[r2SCAN+rVV10] free-standing α-Al2O3(0001) slab (corundum, R-3c) with 7 cation layers, indexed on a 4.8 × 4.8 × 13.0 Å cell, 2×2 cell, bare, doped with 2 N for O and 1 O vacancy per 78 Å² cell, dopants in the second cation layer (remark: not checked against measurements; includes a move of the O vacancy to the surface): mean change on doping in the bond vectors of cation layer 7 (counted from the face near the dopants) = 0.00 Å